| Compound | Symmetry | Method | Result |
|---|---|---|---|
| 2H-LiTaS2 | - | r2SCAN meta-GGA | absolute value of eQV_zz/h at the tantalum nucleus 502 MHz; position of the highest-frequency peak in the tantalum NQR spectrum 108 MHz; EFG tensor eigenvalue Vzz for S -1.54 ×10²¹ V/m²; η of the EFG at S 0.00; absolute value of eQV_zz/h at the sulfur nucleus 2.59 MHz; position of the highest-frequency peak in the sulfur NQR spectrum 1.30 MHz |
| CaPd3B (calcium palladium boride) | #63 | r2SCAN meta-GGA | absolute value of eQV_zz/h at the boron nucleus 0.532 MHz; position of the highest-frequency peak in the boron NQR spectrum 0.268 MHz |
| KNa2AgCl4 (potassium sodium silver chloride) | #63 | r2SCAN+rVV10 | absolute value of eQV_zz/h at the sodium nucleus 1.39 MHz; position of the highest-frequency peak in the sodium NQR spectrum 0.698 MHz; EFG tensor eigenvalue Vzz for Ag -2.24 ×10²¹ V/m²; η of the EFG at Ag 0.21 |
| LaFe9Ge4 (lanthanum iron germanide) | #140 | r2SCAN meta-GGA | absolute value of eQV_zz/h at the germanium nucleus 28.5 MHz; position of the highest-frequency peak in the germanium NQR spectrum 4.38 MHz |
| Mg-Ni-Zn compound MgNiZn4 | #51 | r2SCAN meta-GGA | absolute value of eQV_zz/h at the nickel nucleus 3.29 MHz; position of the highest-frequency peak in the nickel NQR spectrum 1.87 MHz |
| YFeO4 (yttrium iron oxide) | #141 | r2SCAN+U | absolute value of eQV_zz/h at the oxygen nucleus 5.65 MHz; position of the highest-frequency peak in the oxygen NQR spectrum 1.65 MHz |
| Ti-Pd-Zn compound Ti3Pd2Zn2 | #166 | r2SCAN meta-GGA | absolute value of eQV_zz/h at the zinc nucleus 6.99 MHz; position of the highest-frequency peak in the zinc NQR spectrum 2.10 MHz |
| Pd2TiGe (palladium titanium germanide) | #139 | r2SCAN meta-GGA | absolute value of eQV_zz/h at the titanium nucleus 19.9 MHz; position of the highest-frequency peak in the titanium NQR spectrum 4.26 MHz; EFG tensor eigenvalue Vzz for Ge 12.7 ×10²¹ V/m²; η of the EFG at Ge 0.00; absolute value of eQV_zz/h at the germanium nucleus 60.1 MHz; position of the highest-frequency peak in the germanium NQR spectrum 10.0 MHz |
| KBaGaF6 (potassium barium gallium fluoride) | #149 | r2SCAN meta-GGA | absolute value of eQV_zz/h at the barium nucleus 0.621 MHz; position of the highest-frequency peak in the barium NQR spectrum 0.310 MHz; EFG tensor eigenvalue Vzz for Ga 0.007 ×10²¹ V/m²; η of the EFG at Ga 0.00; absolute value of eQV_zz/h at the gallium nucleus 0.030 MHz; position of the highest-frequency peak in the gallium NQR spectrum 0.015 MHz |
| CsCuCdF6 (cesium copper cadmium fluoride) | #74 | r2SCAN meta-GGA | absolute value of eQV_zz/h at the copper nucleus 26.4 MHz; position of the highest-frequency peak in the copper NQR spectrum 13.2 MHz; EFG tensor eigenvalue Vzz for Cd 8.41 ×10²¹ V/m²; η of the EFG at Cd 0.75 |
| KLi2VO4 (potassium lithium vanadium oxide) | #121 | r2SCAN meta-GGA | absolute value of eQV_zz/h at the lithium nucleus 0.239 MHz; position of the highest-frequency peak in the lithium NQR spectrum 0.120 MHz; EFG tensor eigenvalue Vzz for V -2.43 ×10²¹ V/m²; η of the EFG at V 0.00; absolute value of eQV_zz/h at the vanadium nucleus 3.06 MHz; position of the highest-frequency peak in the vanadium NQR spectrum 0.656 MHz |
| CsNaLaCl5 | C2/c | r2SCAN+rVV10 | absolute value of eQV_zz/h at the sodium nucleus 1.78 MHz; position of the highest-frequency peak in the sodium NQR spectrum 0.928 MHz; EFG tensor eigenvalue Vzz for La 6.82 ×10²¹ V/m²; η of the EFG at La 0.45; absolute value of eQV_zz/h at the lanthanum nucleus 34.0 MHz; position of the highest-frequency peak in the lanthanum NQR spectrum 7.13 MHz |
| BaSr2ThSe7 (barium strontium thorium selenide) | #44 | r2SCAN+rVV10 | absolute value of eQV_zz/h at the strontium nucleus 14.0 MHz; position of the highest-frequency peak in the strontium NQR spectrum 2.28 MHz; EFG tensor eigenvalue Vzz for Th -13.1 ×10²¹ V/m²; η of the EFG at Th 0.57; absolute value of eQV_zz/h at the thorium nucleus 982 MHz; position of the highest-frequency peak in the thorium NQR spectrum 279 MHz |
| CsTi2Cl7 (cesium titanium chloride) | #13 | r2SCAN+U+rVV10 | absolute value of eQV_zz/h at the titanium nucleus 33.2 MHz; position of the highest-frequency peak in the titanium NQR spectrum 7.11 MHz |
| Cu2MgSn3S8 (copper magnesium tin sulfide) | #166 | r2SCAN meta-GGA | absolute value of eQV_zz/h at the magnesium nucleus 0.053 MHz; position of the highest-frequency peak in the magnesium NQR spectrum 0.016 MHz; EFG tensor eigenvalue Vzz for Sn 5.20 ×10²¹ V/m²; η of the EFG at Sn 0.06 |
| Y-Pd-Al compound Y6PdAl2 | #136 | r2SCAN meta-GGA | absolute value of eQV_zz/h at the aluminum nucleus 2.24 MHz; position of the highest-frequency peak in the aluminum NQR spectrum 0.653 MHz |
| Sr2Ru2GeN | #71 | r2SCAN meta-GGA | absolute value of eQV_zz/h at the ruthenium nucleus 161 MHz; position of the highest-frequency peak in the ruthenium NQR spectrum 46.4 MHz; EFG tensor eigenvalue Vzz for Ge 16.6 ×10²¹ V/m²; η of the EFG at Ge 0.88; absolute value of eQV_zz/h at the germanium nucleus 78.7 MHz; position of the highest-frequency peak in the germanium NQR spectrum 12.3 MHz |
| K2MgMnBr6 (potassium magnesium manganese bromide) | #14 | r2SCAN+U+rVV10 | absolute value of eQV_zz/h at the magnesium nucleus 0.619 MHz; position of the highest-frequency peak in the magnesium NQR spectrum 0.179 MHz; EFG tensor eigenvalue Vzz for Mn 0.38 ×10²¹ V/m²; η of the EFG at Mn 0.45; absolute value of eQV_zz/h at the manganese nucleus 3.06 MHz; position of the highest-frequency peak in the manganese NQR spectrum 0.885 MHz |
| Y8NiSe4S3 | #166 | r2SCAN meta-GGA | absolute value of eQV_zz/h at the sulfur nucleus 2.38 MHz; position of the highest-frequency peak in the sulfur NQR spectrum 1.33 MHz |
| HfTiSb | P4/nmm | r2SCAN meta-GGA | absolute value of eQV_zz/h at the titanium nucleus 13.0 MHz; position of the highest-frequency peak in the titanium NQR spectrum 2.78 MHz; EFG tensor eigenvalue Vzz for Sb 0.60 ×10²¹ V/m²; η of the EFG at Sb 0.00; absolute value of eQV_zz/h at the antimony nucleus 7.83 MHz; position of the highest-frequency peak in the antimony NQR spectrum 2.35 MHz |
| Ta-Co-Ru compound TaCoRu | #194 | r2SCAN meta-GGA | absolute value of eQV_zz/h at the cobalt nucleus 78.5 MHz; position of the highest-frequency peak in the cobalt NQR spectrum 16.8 MHz; EFG tensor eigenvalue Vzz for Ru -0.07 ×10²¹ V/m²; η of the EFG at Ru 0.00; absolute value of eQV_zz/h at the ruthenium nucleus 0.750 MHz; position of the highest-frequency peak in the ruthenium NQR spectrum 0.225 MHz |
| AgCdScCl6 (silver cadmium scandium chloride) | #163 | r2SCAN+rVV10 | absolute value of eQV_zz/h at the scandium nucleus 0.076 MHz; position of the highest-frequency peak in the scandium NQR spectrum 0.016 MHz; EFG tensor eigenvalue Vzz for Cl -8.25 ×10²¹ V/m²; η of the EFG at Cl 0.34; absolute value of eQV_zz/h at the chlorine nucleus 16.3 MHz; position of the highest-frequency peak in the chlorine NQR spectrum 8.30 MHz |
| Sr3AlSbO7 | I4mm | r2SCAN meta-GGA | absolute value of eQV_zz/h at the antimony nucleus 188 MHz; position of the highest-frequency peak in the antimony NQR spectrum 56.3 MHz |
| (NHXeSF5)(AsF6) | #2 | r2SCAN+rVV10 | absolute value of eQV_zz/h at the nitrogen nucleus 6.44 MHz; position of the highest-frequency peak in the nitrogen NQR spectrum 6.21 MHz; EFG tensor eigenvalue Vzz for H 2.97 ×10²¹ V/m²; η of the EFG at H 0.21; absolute value of eQV_zz/h at the hydrogen nucleus 0.205 MHz; position of the highest-frequency peak in the hydrogen NQR spectrum 0.164 MHz |
| CsZnVCl6 (cesium zinc vanadium chloride) | #5 | r2SCAN+U+rVV10 | absolute value of eQV_zz/h at the zinc nucleus 3.19 MHz; position of the highest-frequency peak in the zinc NQR spectrum 0.953 MHz; EFG tensor eigenvalue Vzz for V 6.64 ×10²¹ V/m²; η of the EFG at V 0.88; absolute value of eQV_zz/h at the vanadium nucleus 8.34 MHz; position of the highest-frequency peak in the vanadium NQR spectrum 1.64 MHz |
| Ba4BiO6 (barium bismuth oxide) | #167 | r2SCAN meta-GGA | absolute value of eQV_zz/h at the oxygen nucleus 4.11 MHz; position of the highest-frequency peak in the oxygen NQR spectrum 1.21 MHz |
| BaCu2HfSe4 (barium copper hafnium selenide) | #23 | r2SCAN+rVV10 | absolute value of eQV_zz/h at the copper nucleus 38.5 MHz; position of the highest-frequency peak in the copper NQR spectrum 19.3 MHz; EFG tensor eigenvalue Vzz for Hf 6.25 ×10²¹ V/m²; η of the EFG at Hf 0.88; absolute value of eQV_zz/h at the hafnium nucleus 510 MHz; position of the highest-frequency peak in the hafnium NQR spectrum 100 MHz |
| CsGdTe4 (cesium gadolinium telluride) | #125 | r2SCAN+rVV10 | absolute value of eQV_zz/h at the gadolinium nucleus 110 MHz; position of the highest-frequency peak in the gadolinium NQR spectrum 55.1 MHz; EFG tensor eigenvalue Vzz for Te 72.0 ×10²¹ V/m²; η of the EFG at Te 0.19 |
| CsScSnF6 (cesium scandium tin fluoride) | #143 | r2SCAN meta-GGA | absolute value of eQV_zz/h at the scandium nucleus 16.2 MHz; position of the highest-frequency peak in the scandium NQR spectrum 3.47 MHz; EFG tensor eigenvalue Vzz for Sn -15.3 ×10²¹ V/m²; η of the EFG at Sn 0.00 |
| Er-Pd-Ga compound ErPdGa2 | #63 | r2SCAN meta-GGA | absolute value of eQV_zz/h at the gallium nucleus 15.7 MHz; position of the highest-frequency peak in the gallium NQR spectrum 7.92 MHz |
| Ti4ZnInC2 (titanium zinc indium carbide) | #187 | r2SCAN meta-GGA | absolute value of eQV_zz/h at the indium nucleus 433 MHz; position of the highest-frequency peak in the indium NQR spectrum 72.2 MHz; EFG tensor eigenvalue Vzz for C 0.22 ×10²¹ V/m²; η of the EFG at C 0.00 |
| Mg-Ir-Ga compound Mg2IrGa | #194 | r2SCAN meta-GGA | absolute value of eQV_zz/h at the gallium nucleus 65.6 MHz; position of the highest-frequency peak in the gallium NQR spectrum 32.8 MHz |